First-principles data

r2SCAN gives Ba3AgAl4 (space group Pmmn) an Im ε_inter at ħω = 0.5 eV of 27, an Im ε_inter at ħω = 0.75 eV of 23, an Im ε_inter at ħω = 1 eV of 27, an Im ε_inter at ħω = 1.25 eV of 25, an Im ε_inter at ħω = 1.5 eV of 20 and an Im ε_inter at ħω = 2 eV of 17.
r2SCAN predicts that Al3MgNi (space group #62) has an Im ε_inter at ħω = 0.5 eV of 103, an Im ε_inter at ħω = 0.75 eV of 88, an Im ε_inter at ħω = 1 eV of 62, an Im ε_inter at ħω = 1.25 eV of 42, an Im ε_inter at ħω = 1.5 eV of 35 and an Im ε_inter at ħω = 2 eV of 28.